According to r2SCAN+rVV10, Cr(110) on TiSi-ended Ti5Si3(10−11) (Mn5Si3 structure) has a work of separation of 3.46 J/m², a work of adhesion (at most twice the metal's surface energy) of 3.46 J/m², a contact angle of 84 degrees and a spacing of 1.86 Å.
At the r2SCAN+rVV10 level, orthorhombic TiGe₂(010) on cubic KCl(110) (remark: this method failed a lab check: work of separation) shows a work of separation of 0.42 J/m².
At the r2SCAN+rVV10 level, tetragonal CuMnAs(001) on monoclinic HfSe₃(101) (remark: this method failed a lab check: work of separation) shows a work of separation of 2.00 J/m².
According to r2SCAN+rVV10, orthorhombic ZrTe₅(010) on tetragonal Ti₄O₅(100) has a work of separation of 1.18 J/m², a shortest distance across of 2.66 Å and a contact potential of 1.90 eV.
At the r2SCAN+rVV10 level, the CuZn(110)/polar orthorhombic hafnia-type HfO₂(100) interface (remark: this method failed a lab check: a work of adhesion's change between two substrates) shows a work of separation of 0.92 J/m², a work of adhesion (at most twice the metal's surface energy) of 0.92 J/m² and a contact angle of 115 degrees.
According to r2SCAN+rVV10, the Au(111)/Zr-ended Zr₂SnC(0001) interface (remark: this method failed its lab check) has a work of separation of 3.96 J/m², a work of adhesion (at most twice the metal's surface energy) of 2.45 J/m² and a contact angle of 0 degrees.
According to r2SCAN+rVV10, tetragonal BaSrTi₂O₆(100) [perovskite (110)] on cubic SiGe(110) has a work of separation of 1.44 J/m², a shortest distance across of 1.68 Å and an interface dipole of -1.29 eV.
According to r2SCAN+rVV10, monoclinic V₂O₅(001) on zircon-type TbAsO₄(100) has a work of separation of 0.49 J/m², a shortest distance across of 2.50 Å and an interface dipole of -0.63 eV.